Simulation summary

Task: estimate the RPBE//PBE0-D3(BJ) result for the gas-phase reaction CH3CH(CH3)NH2 → CH3CHCH2 + NH3 (remark: not checked against measurements).
Answer: molar reaction enthalpy at 298 K 33.7 kJ/mol

Q: What does RPBE//PBE0-D3(BJ) give for the gas-phase reaction MoF4 → MoF3 + F?
A: The molar reaction enthalpy at 298 K is 442.7 kJ/mol.

Task: estimate the ωB97M(2)//PBE0-D3(BJ) result for the gas-phase reaction InF3 + H2O → InF2(OH) + HF (remark: not checked against measurements).
Answer: enthalpy change of the reaction at 298 K 18.4 kJ/mol

Q: What does RPBE//PBE0-D3(BJ) give for the gas-phase reaction cyclo[C(CH(CH3)2)CH2CH2CH(CH3)CH2CH] → cyclo[C(CH(CH3)2)CHCH2CH(CH3)CHCH] + H2 (remark: not checked against measurements)?
A: The molar reaction enthalpy at 298 K is 89.8 kJ/mol.

Q: What does PBE0-D3(BJ) give for the gas-phase reaction ZnMe(NHEt) → ZnHMe + HN=CHMe (remark: not checked against measurements)?
A: The enthalpy change of the reaction at 298 K is 110.4 kJ/mol and the entropy of reaction at 298 K and 1 bar is 135 J/(mol K).

Q: What does ωB97M-V//PBE0-D3(BJ) give for the gas-phase reaction InI3 + HF → InFI2 + HI (remark: not checked against measurements)?
A: The enthalpy change of the reaction at 298 K is 79.5 kJ/mol, the reaction Gibbs energy, ΔrG, at T = 298 K and p = 1 bar is 74 kJ/mol, the reaction Gibbs energy, ΔrG, at T = 500 K and p = 1 bar is 69 kJ/mol and the reaction Gibbs energy, ΔrG, at T = 700 K and p = 1 bar is 64 kJ/mol.

Q: What does PBE0-D3(BJ) give for the gas-phase reaction Ge(NHMe)4 → GeH(NHMe)3 + HN=CH2 (remark: not checked against measurements)?
A: The enthalpy change of the reaction at 298 K is 138.3 kJ/mol and the entropy of reaction at 298 K and 1 bar is 167 J/(mol K).

Task: estimate the ωB97M-V//PBE0-D3(BJ) result for the gas-phase reaction Al(N(CH3)2)Cl2 → AlCl2 + N(CH3)2 (remark: not checked against measurements).
Answer: molar reaction enthalpy at 298 K 394.6 kJ/mol

Task: estimate the rev-vdW-DF2//PBE0-D3(BJ) result for the gas-phase reaction NO → N + O (remark: not checked against measurements).
Answer: molar reaction enthalpy at 298 K 694.2 kJ/mol

Task: estimate the PW6B95-D3(BJ)//ωB97X-D3(BJ) result for the gas-phase oxidative addition Rh(C2H4)Cp + CH3OH → RhH(C2H4)(CH3O)Cp (remark: the same calculation in ωB97M-V missed its lab check on transition metals' reaction enthalpies).
Answer: ΔH of reaction at 298 K -21.7 kJ/mol

Q: What does r2SCAN-D4//PBE0-D3(BJ) give for the gas-phase reaction S(NEt2)2 → S(NHEt)(NEt2) + C2H4 (remark: not checked against measurements)?
A: The enthalpy change of the reaction at 298 K is 81.7 kJ/mol.

Q: What does CCSD(T)//ωB97X-D3(BJ) give for the gas-phase ligand exchange SiF4 + Si2H6 → SiHF3 + SiH3SiH2F (remark: not checked against measurements)?
A: The ΔH of reaction at 298 K is 30.1 kJ/mol.

Task: estimate the PBE0-D3(BJ) result for the gas-phase reaction SiH2F2 → SiF2 + H2 (remark: not checked against measurements).
Answer: molar reaction enthalpy at 298 K 149.5 kJ/mol and entropy of reaction at 298 K and 1 bar 125 J/(mol K)

Q: What does rev-vdW-DF2//PBE0-D3(BJ) give for the gas-phase reaction Ir(CH2CHCHCH2)Cp → IrCp + CH2CHCHCH2 (remark: not checked against measurements)?
A: The molar reaction enthalpy at 298 K is 447.6 kJ/mol.

Q: What does PBE0-D3(BJ) give for the gas-phase reaction AlCl2F → AlClF + Cl (remark: not checked against measurements)?
A: The molar reaction enthalpy at 298 K is 470.5 kJ/mol and the entropy of reaction at 298 K and 1 bar is 138 J/(mol K).

Task: estimate the ωB97M-V//ωB97X-D3(BJ) result for the gas-phase formation of MoO2(C2H5)Cl and Al(C2H5)2Cl from MoO2Cl2 and Al(C2H5)3 via ligand exchange (remark: not checked against measurements).
Answer: ΔH of reaction at 298 K -69.9 kJ/mol, ΔG_rxn (100 °C, 1 bar) -74.8 kJ/mol, ΔG_rxn (200 °C, 1 bar) -76.2 kJ/mol, ΔG_rxn (300 °C, 1 bar) -77.7 kJ/mol and ΔG_rxn (400 °C, 1 bar) -79.2 kJ/mol

Q: What does ωB97M(2)//PBE0-D3(BJ) give for the gas-phase reaction ZnH(NiPr2) → Zn + HNiPr2 (remark: not checked against measurements)?
A: The enthalpy change of the reaction at 298 K is 12.3 kJ/mol.

Q: What does ωB97M-V//ωB97X-D3(BJ) give for the gas-phase reaction HfCp2Cl2 + Si(O)(OSiH3)2 → Hf(OSiCl(OSiH3)2)Cp2Cl (second reactant: a molecular model of a silanone, which is an Si=O; surface modeled: silica) (remark: not checked against measurements)?
A: The ΔH of reaction at 298 K is -292.3 kJ/mol, the ΔG_rxn (100 °C, 1 bar) is -217.6 kJ/mol, the ΔG_rxn (200 °C, 1 bar) is -196.9 kJ/mol, the ΔG_rxn (300 °C, 1 bar) is -176.4 kJ/mol and the ΔG_rxn (400 °C, 1 bar) is -156.0 kJ/mol.

Task: estimate the ωB97M-V//PBE0-D3(BJ) result for the gas-phase reaction Cu(hfac)(vtms) + H2O → Cu(OH)(vtms) + Hhfac (hfac: hexafluoroacetylacetonato, vtms: vinyltrimethylsilane) (remark: not checked against measurements).
Answer: enthalpy change of the reaction at 298 K 129.0 kJ/mol, reaction Gibbs energy, ΔrG, at T = 298 K and p = 1 bar 114 kJ/mol, reaction Gibbs energy, ΔrG, at T = 500 K and p = 1 bar 103 kJ/mol and reaction Gibbs energy, ΔrG, at T = 700 K and p = 1 bar 91 kJ/mol

Task: estimate the ωB97M-V//ωB97X-D3(BJ) result for the gas-phase reaction of TaF5 with (CH3)2NNH2 to form Ta(CH3N(CH3)NH)F4 by proton transfer and HF elimination (remark: this method missed its lab check on transition metals' reaction enthalpies).
Answer: ΔH of reaction at 298 K 16.3 kJ/mol, ΔG_rxn (100 °C, 1 bar) 23.5 kJ/mol, ΔG_rxn (200 °C, 1 bar) 25.5 kJ/mol, ΔG_rxn (300 °C, 1 bar) 27.3 kJ/mol and ΔG_rxn (400 °C, 1 bar) 29.0 kJ/mol

Task: estimate the r2SCAN-D4//PBE0-D3(BJ) result for the gas-phase reaction cyclo[CH2CHCHCH2CHCHCHCH] → cyclo[CHCHCHCHCHCHCHCH] + H2 (remark: not checked against measurements).
Answer: molar reaction enthalpy at 298 K 93.1 kJ/mol

Task: estimate the r2SCAN-D4//PBE0-D3(BJ) result for the gas-phase reaction V(OEt)4 → VH(OEt)3 + MeCHO (remark: not checked against measurements).
Answer: enthalpy change of the reaction at 298 K 208.8 kJ/mol

Task: estimate the ωB97M(2)//PBE0-D3(BJ) result for the gas-phase reaction InMe2(O2CH) → InHMe2 + CO2 (remark: not checked against measurements).
Answer: enthalpy change of the reaction at 298 K 112.9 kJ/mol

Task: estimate the r2SCAN-D4//PBE0-D3(BJ) result for the gas-phase reaction CH3C(CH3)NC(CH3)O → CH3C(CH3)NH + CH2CO (remark: not checked against measurements).
Answer: molar reaction enthalpy at 298 K 123.0 kJ/mol

Q: What does r2SCAN-D4//PBE0-D3(BJ) give for the gas-phase reaction Si(nPr)4 → SiH(nPr)3 + propene (remark: not checked against measurements)?
A: The enthalpy change of the reaction at 298 K is 119.4 kJ/mol.

Task: estimate the PBE0-D3(BJ)//ωB97X-D3(BJ) result for the gas-phase reaction SiCl(CH3)3 + Si(NH2)(OSiH3)3 → Si(CH3)3(NHSi(OSiH3)3) + HCl (second reactant: a molecular model of an amino group on oxide; surface modeled: silicon oxynitride) (remark: not checked against measurements).
Answer: ΔH of reaction at 298 K 35.4 kJ/mol

Task: estimate the ωB97M-V//PBE0-D3(BJ) result for the gas-phase reaction CH3C(CH2)CH3 → CH3C(CH2)CH2 + H.
Answer: molar reaction enthalpy at 298 K 371.6 kJ/mol

Q: What does r2SCAN-D4//PBE0-D3(BJ) give for the gas-phase reaction Ba(acac)2 + H2O → Ba(OH)(acac) + Hacac (acac: acetylacetonato) (remark: not checked against measurements)?
A: The enthalpy change of the reaction at 298 K is 97.2 kJ/mol.

Task: estimate the ωB97M(2)//PBE0-D3(BJ) result for the gas-phase reaction CoCl2(tmeda) + NH3 → CoCl(NH2)(tmeda) + HCl (tmeda: tetramethylethylenediamine) (remark: not checked against measurements).
Answer: enthalpy change of the reaction at 298 K 132.4 kJ/mol

Task: estimate the PBE0-D3(BJ) result for the gas-phase reaction SiH3Me + H2O → SiH2Me(OH) + H2.
Answer: enthalpy change of the reaction at 298 K -71.8 kJ/mol and entropy of reaction at 298 K and 1 bar -18 J/(mol K)

Q: What does ωB97M-V//ωB97X-D3(BJ) give for the gas-phase reaction of WCl5 with (CH3)3CNH2 to form W((CH3)3CNH)Cl4 by proton transfer and HCl elimination (remark: this method missed its lab check on transition metals' reaction enthalpies; strong spin-orbit coupling is left out)?
A: The ΔH of reaction at 298 K is -33.4 kJ/mol, the ΔG_rxn (100 °C, 1 bar) is -22.5 kJ/mol, the ΔG_rxn (200 °C, 1 bar) is -19.4 kJ/mol, the ΔG_rxn (300 °C, 1 bar) is -16.3 kJ/mol and the ΔG_rxn (400 °C, 1 bar) is -13.4 kJ/mol.

Task: estimate the r2SCAN-D4//PBE0-D3(BJ) result for the gas-phase reaction PF3 → PF2 + F.
Answer: molar reaction enthalpy at 298 K 536.7 kJ/mol